Simulation summary

Crystal  Symmetry  Case  Theory  Remark  Result
Ti substitution for Ni at the Σ11 (113)[1-10] symmetric tilt GB in fluorite NiSi2  -  one solute atom per 0.72 nm²  RPBE  not checked against measurements; the cut leaves faces that lie above the crystal's plain ones  ΔW_sep per solute atom (Rice-Wang), solute at the most stable site of either fracture surface, negative for embrittlement -0.35 eV
amorphous ternary oxide containing indium and gallium in a mole ratio of 1 to 2  -  In atom (neighbours O at 2.09, 2.11, 2.16, 2.18, 2.22 and 2.29 Å; nearest metal Ga at 2.88 Å; 4.66 Å from the defect) at an O vacancy with one H 2.5 Å away (charge 0; as H on metal; the missing O was bonded to 1 In and 3 Ga; the metals nearest to the vacant site are Ga at 1.8 Å, Ga at 2.0 Å, Ga at 2.3 Å, In at 2.6 Å and Ga at 3.2 Å)  LAK on r²SCAN geometries  not checked against measurements; a learned potential made the glass; the isotropic part lacks core polarization; this form is never the stable one in HSE06  isotropic hyperfine interaction with the indium-115 nucleus 51.5 MHz; A_min(¹¹⁵In) (hyperfine principal value of smallest magnitude) 50.3 MHz; intermediate-magnitude principal value of the ¹¹⁵In hyperfine tensor 50.5 MHz; ¹¹⁵In HFCC (largest-magnitude principal component) 53.8 MHz
tungsten  Im-3m  Ga_W at the 71° mixed 1/2⟨111⟩ dislocation, Burgers vector 1/2⟨111⟩, line along ⟨111⟩, glide plane (110), one defect per 8.2 Å of line  PBEsol  the same calculation in r2SCAN missed its lab check  defect–dislocation interaction energy, with attraction counted as positive 0.93 eV
α-cristobalite SiO2(101) with a single-silanol density of 4.9 nm⁻²  -  band of the O-H stretch of weakly hydrogen-bonded OH bonded to Si (the lower in wavenumber of 2 such; 2 modes per cell) at the reacting site before the step O-H* + MoCl5 → O-MoCl4* + HCl, 1.6 nm² cell  PBEsol  not checked against measurements; rough, from few k-points  integrated IR absorption intensity per cell, summed over both in-plane polarisations 1100 km/mol
(-111) surface of monoclinic HfO2, hydroxylated with 2.3 terminal and 2.3 bridging OH per nm²  -  reaction O-H* + Si3H8 → O-SiH2(SiH3)* + SiH4 (first ligand exchange), 1.31 nm² cell  HSE06-D3(BJ)//r²SCAN+rVV10  not checked against measurements  reactant adsorption energy (negative if bound) -1.05 eV; reaction energy with reactants and products at infinite separation -1.40 eV; reaction energy ΔE_r before product desorption, referenced to the separated reactants -1.95 eV; volatile by-product desorption energy 0.55 eV
amorphous oxide with a metal composition of In:Ga:Zn = 3:2:1  -  O atom (bonded to 2 In and 1 Zn; 3.23 Å from the defect) at an O vacancy holding one H (charge -1; as H on metal; the missing O was bonded to 1 In, 1 Ga and 1 Zn; nearest metals In at 1.7 Å, Ga at 1.8 Å, Ga at 2.7 Å, Ga at 3.1 Å and In at 3.7 Å)  LAK on r²SCAN geometries  such values missed their lab check; a learned potential made the glass; metals trap two of the electrons, and in HSE06 such forms are almost never as stable as charge +1; includes a lasting rearrangement of the glass  ¹⁷O quadrupole coupling constant (C_Q) 4.73 MHz
hydroxylated monoclinic ZrO2(001), with 7.5 bridging OH per nm²  -  reaction O-AlMeCl* + H2O → O-AlCl(OH)* + CH4 (co-reactant's ligand exchange; following O-H* + AlMe2Cl → O-AlMeCl* + CH4; the grafted Al is bonded to two O and one OH of the surface), 1.07 nm² cell  r²SCAN+rVV10  this method missed its lab check on barriers; a higher saddle may lie on the way; the barrier may be largely the molecule's release from another site  reaction barrier with respect to the adsorbed initial state 1.09 eV; relative energy of the TS (separated reactants = 0) 0.02 eV; reverse activation energy relative to the adsorbed products 1.91 eV
titanium silicocarbide  P6_3/mmc  substitutional Be on the Ti site (Be_{Ti}), the lowest of the inequivalent sites  r2SCAN  -  Be Bader charge 1.66 e; μ(Be) 0 μ_B; relaxation volume ΔV_rel -2.0 Å^3; closest Be-C contact 1.85 Å
a free-standing (100) film of 6 cation layers cut from antipolar orthorhombic (Pbca) Hf0.5Zr0.5O2  -  indexed on a 10.0 × 5.2 × 5.1 Å cell, Hf and Zr in alternate planes, bare  one-shot HSE06 on r²SCAN+rVV10 orbitals and geometries  not checked against measurements; it may have no barrier to the lower form; only metastable  γ_surf (mean of both faces) 1.8 J/m2; energy above the bulk monoclinic (P21/c) polymorph 564.7 meV per cation
restructured amorphous Si3N4 with fluorine and NH  -  one impact of a neutral 50 eV Ar atom, incident at 30° from the normal, on a line that passes 1.59 Å from H 1.0 Å below the top and 1.66 Å from N 1.8 Å below the top, slab at 0 K  RPBE molecular dynamics  not checked against measurements; one trajectory, not a mean; a learned potential made the glass  Ar kinetic energy after reflection 2.37 eV; Ar energy retention on reflection 4.7 %
second intermediate in the aqueous cleavage of the Si-Si bond of SiH(OSiH3)(SiH3)-SiH3 (a cluster model of silicon's native oxide) by OH⁻ with N(CH3)4⁺  -  3 further explicit waters, etchant at 1 mol/L, its parts already together, associative path; at this point: with the bond broken and a new group on the center  B3LYP-D4/C-PCM  -  Si–Si(leaving group) distance 4.057 Å
bare Mo(110)  -  gain peak (mostly the antisymmetric deformation of CH3 bonded to C) in the infrared difference spectrum (after less before, reacting groups only, field normal to the surface, 20 cm-1 line width) of the step EtSH → SEt* + H* (EtSH dissociates at a bond to H), 1.1 nm² cell  r²SCAN+rVV10  not checked against measurements; the product may have lower forms  IR intensity gained per cell (single-line equivalent at equal height) 3.3 km/mol